Task: estimate the GGA-PBEsol result for the band of the skeletal bend at N bonded to two C and Hf (mixed with the skeletal bend at Hf bonded to two N and two O; one mode per cell) at the reacting site before the step (O)2Hf(NEtMe)2* + H2O → (O)2Hf(NEtMe)(OH)* + HNEtMe (earlier: Hf(NEtMe)4 binds at O-H and loses NEtMe as HNEtMe, then the grafted group loses NEtMe as HNEtMe to another O-H) on amorphous SiO2 with 4.1 OH/nm² (1.5 nm² surface cell) (remark: not checked against measurements; one small patch, and a learned potential made the glass).
Answer: infrared intensity (per cell, field normal to the surface) 7.6 km/mol